## intermetallic ReFeCoNi (Pmmm, No. 47)
SevenNet-0 (machine-learned potential) results
remark: not the ground state
formation energy per atom: 0.0 eV atom⁻¹

## Cu3Au-type NbIr3, at a pressure of 7.5 GPa
LDA results
calculated VBM–CBM gap: 0.0 eV

## ordered Hf0.25Zr0.75O2 (R-3m, No. 166)
PBE results
orientationally averaged effective hole mass (harmonic average): 0.716 m_0

## SnSSe (P21/m, No. 11)
HSE06@PBE results
calculated smallest direct gap: 1.667 eV

## EuPd2As2 (P4/mmm)
PBE results
formation energy per atom: -0.8 eV atom⁻¹

## chromium manganese zinc carbide Cr3Mn3Zn2C2 (P-4m2, No. 115)
MACE-MPA-0 (machine-learned potential) results
energy relative to the P4mm ordering: 6.095 meV atom⁻¹

## ordered In0.2Sc0.8N (R-3m, No. 166)
PET-OMat-S (machine-learned potential) results
average volume per atom: 12 Å3/atom

## thallium bismuth chromium oxide TlBiCr2O6 (Pmm2, No. 25)
r2SCAN results
formation energy per atom: -1.6 eV atom⁻¹